{"formula": "C2PSTa4", "sg": "P-6m2, no. 187", "case": "in the V4C2PS lattice", "xc": "DFT (r2SCAN)", "basal-plane resistivity due to electron-phonon scattering at 300 K [micro-ohm cm]": 17.30, "phonon-limited resistivity along the c axis at 300 K [micro-ohm cm]": 20.08, "λe-ph": 0.767, "mean free path of electrons at 300 K [nm]": 5.992}
{"formula": "Cu3La", "sg": "R-3m, no. 166", "xc": "PET-OMat-S (machine-learned potential)", "V/N [Å³/atom]": 18.8}
{"formula": "B6Ta2W", "sg": "R-3m, no. 166", "xc": "WC", "enthalpy of formation [eV/atom]": -0.49}
{"formula": "ordered Mo0.5W0.5F5", "sg": "P-1, no. 2", "xc": "BEEF-vdW", "V/N [Å³/atom]": 15.3}
{"formula": "Au5Sn", "sg": "R32", "xc": "MACE-MPA-0 (machine-learned potential)", "min. optical phonon freq. at Γ (imag. as negative) [1/cm]": 29.06}
{"formula": "ordered Zn0.6Hg0.4Te", "sg": "R3m, no. 160", "case": "in the Cd3Hg2Te5 lattice", "xc": "hybrid DFT (HSE06)", "calculated Eg (direct) [eV]": 0.546}
{"formula": "SbSe2Y3", "sg": "Immm, no. 71", "xc": "DFT (PBEsol)", "V/N [Å³/atom]": 24.9}
{"formula": "AuCu2S4Sb", "sg": "I-42m, no. 121", "case": "uniaxial strain ε = +1% along [001]", "xc": "DFT (PBEsol)", "V/N [Å³/atom]": 20.2}